Calculated properties

crystal; space group; system; functional; minimum P-Ni distance [angstrom]; minimum P-Al distance [angstrom]
Ni2Al3; P-3m1; interstitial P, another low site, P takes a site of Al and pushes that atom out, P next to 5 Ni and 4 Al, host Al displaced off the lattice sites, 0.19 Å from the nearest ideal Al site; DFT-r2SCAN; 2.27; 2.54